Calculations on TiCl2 (P-3m1, No. 164) (under 0.5 GPa) with HSE06 (remark: doubtful) yield a total magnetic moment per atom of 0.08 μ_B/atom.

Calculations on ilmenite-type ZnGeO3 (R-3, No. 148) with PBEsol yield a formation enthalpy of -1.68 eV/atom.

Calculations on GeSi3C3Sn (P3m1, No. 156) with LAK (remark: doubtful: it includes the strain energy of another functional's geometry) yield a formation enthalpy of 0.30 eV/atom.

With r2SCAN, we obtain for SC16 AlAs an arithmetic mean of the Voigt and Reuss shear moduli of 49.91 GPa, a Young's modulus (Voigt–Reuss–Hill average) of 122.2 GPa, an elastic constant C11 of 137.5 GPa, an elastic constant C12 of 41.83 GPa and an elastic constant C44 of 51.35 GPa. As measured, AlAs (F-43m) has a shear modulus of 44 GPa and a Young's modulus of 116 GPa.

Calculations on MgSn3O4 (Cm) (+2.4% uniaxial strain along [001], other dimensions held) with PBE0@PBE yield a theoretical E_gap of 2.57 eV.

With r2SCAN, we obtain for ZrGeO4 (I-4m2) (at 8 GPa) an electron band mass of 0.60 m0.

Calculations on a sheet of Hf2ZrS3Se3 with PBE yield a theoretical E_gap of 0.65 eV.

Calculations on SnReSe4 (P2/m) with rev-vdW-DF2 yield an electronic density of states near the Fermi level (within about 0.2 eV) of 0.656 states/eV per atom, a spin polarization near E_F of 17.75 % and a maximum atom-resolved spin moment of 0.746 μB.

Calculations on Hg2SbBr (R3m) with LDA yield an electronic density of states near the Fermi level (within about 0.2 eV) of 0.176 states/eV per atom and a Fermi-surface average of v_F of 4.093 10⁵ m/s.

Calculations on In3Ga3P5As (P3m1, No. 156) with r2SCAN (remark: doubtful: it includes the strain energy of another functional's geometry) yield a formation enthalpy of -0.40 eV/atom.

Calculations on MgCdSnO3 (P3m1) with PW91 (remark: doubtful: it includes the strain energy of another functional's geometry) yield a formation enthalpy of -1.49 eV/atom.

With PBE, we obtain for Fe6GaAs (P-6m2, No. 187) (FM state) a formation enthalpy of -0.07 eV/atom.